Ti (P63/mmc), Ni on Ti's site at the top of the slip by 1/3[-12-10] on (10-10) by r²SCAN (remark: this method probably overstates the magnetism) → d_NN(Ni), site closest to fault plane 2.417 angstrom, Ni nearest-neighbour distance far from the fault plane 2.766 angstrom